First-principles data

r2SCAN+rVV10 predicts that Pu2 Rb2 S6 Zr1 (C2/m) has a nearest neighbours (Zr–S) of 2.59 Å, a nearest neighbours (Pu–S) of 2.78 Å and a nearest neighbours (Rb–S) of 3.30 Å.
r2SCAN predicts that B4 Fe1 Y1 (Pbam) has a net moment of 0.00 μB/atom.
r2SCAN+rVV10 gives Ni5 Pd1 Se12 (C2/m) a volume of 19.0 Å³/atom.
r2SCAN gives HfPdCu4 (F-43m) a permittivity at 633 nm (ε1) of 15 and a permittivity at 633 nm (ε2) of 24.
r2SCAN gives TaNb2In (Cmmm) an electrons per atom (filled shells, Ta 5d) of 3.9, a band centre from the Fermi level (filled shells, Ta 5d) of -1.70 eV, an electrons per atom (filled shells, Nb 4d) of 4.3, a band centre from the Fermi level (filled shells, Nb 4d) of -1.74 eV, an electrons per atom (filled shells, In 5s) of 1.0 and a band centre from the Fermi level (filled shells, In 5s) of -6.27 eV.
r2SCAN predicts that FeCo (Imma) has a field gradient Vzz (Fe) of 1.37 ×10²¹ V/m², a field gradient's asymmetry (Fe) of 0.43, a field gradient Vzz (Co) of 0.93 ×10²¹ V/m², a field gradient's asymmetry (Co) of 0.93, a quadrupole coupling size (Co) of 9.40 MHz and a highest NQR line (Co) of 1.83 MHz.
r2SCAN shifted to the HSE06 gap gives delta′-SrSiO3 an onset of direct absorption at 1 per μm of 7.02 eV, a theoretical onset above band gap of 0.51 eV, an onset of direct absorption at 10 per μm of 8.15 eV, a direct absorption at 589 nm of 0.00 per μm and an efficiency of an ideal solar cell 0.5 μm thick by direct absorption of 0.0 %.
HSE06 predicts that Ca1 Cl4 K1 Tl1 (I4mm) has a theoretical least direct gap of 5.43 eV, a theoretical band gap with spin-orbit coupling of 5.04 eV and a theoretical least direct gap with spin-orbit coupling of 5.04 eV.